H–Si–Si(O)–OH dimer (strain ε = +1.5%) | VASP (PBE, initial state) | O 1s binding energy shift: -0.41 eV | Si 2p core-level shift of the right atom: 0.50 eV
Pb2Bi2U2O11 (space group Pm) | r2SCAN | formation energy: -2.21 eV per atom